## atomic Cl adsorbed on Si(111), with one Cl on each top Si atom, adsorbate loading of 0.87 per nm²
r²SCAN+rVV10 results
remark: a bond of the surface opens
shortest Cl_ads–Si_surf bond distance: 2.07 angstrom